Calculated properties

crystal & symmetry & system & functional & remark & bulk modulus [GPa] & lab value \\
\hline
CrTiNbN$_{3}$ & I4mm & - & DFT (PBEsol) & not the ground state & 288 & - \\
Mg$_{4}$MnSe$_{4}$Te & I$\bar{4}$ & - & hybrid DFT (HSE06) & - & 47 & - \\
α-niobium dioxide & I4$_{1}$/a & - & SevenNet-l3i5 (machine-learned potential) & - & 212 & bulk modulus = 235 GPa \\
Fe$_{3}$As & P6$_{3}$/mmc & - & hybrid DFT (HSE06) & - & 130 & - \\
Nb$_{3}$Ru$_{2}$Mo$_{3}$ & Immm & - & MACE-MPA-0 (machine-learned potential) & - & 276 & - \\
Rb$_{2}$O (rubidium oxide) & Pnma & - & DFT (r2SCAN) & - & 25 & - \\
ZrRu2Sn & Fm-3m & - & DFT (PBEsol) & - & 213 & - \\
Hf$_{3}$Cr$_{2}$C$_{2}$N$_{3}$ & R3m & - & MACE-MPA-0 (machine-learned potential) & - & 236 & - \\
C$_{6}$H$_{6}$Al$_{2}$F$_{2}$O$_{4}$ & P$\bar{1}$ & - & rVV10 & - & 25 & - \\
Li2Ga2SiS6 & Cc & on the lattice of Li2In2SiS6 & MACE-MPA-0+D3(BJ) (machine-learned potential) & - & 29 & - \\
CoNi$_{5}$Si$_{6}$ & Pmm2 & - & PET-OMat-S (machine-learned potential) & - & 182 & - \\
ordered LaAs$_{0.5}$Sb$_{0.5}$ & Imma & - & PET-OMAD-S (machine-learned potential) & - & 63 & - \\
Mg$_{2}$HgZnSeTe$_{3}$ & Pmm2 & - & DFT (PBEsol) & - & 43 & - \\
LaCo$_{2}$Ga$_{2}$ & P4/nmm & - & PET-OMat-S (machine-learned potential) & - & 100 & - \\
dhcp palladium & - & - & MEAM (force field) & doubtful: the differences between the cells may be largely numerical noise or rounding & 196 & Pd (fcc, Fm-3m): bulk modulus = 181 GPa \\
Cd$_{3}$ZnSe$_{3}$Te & Pmm2 & - & DFT (PBEsol) & - & 52 & - \\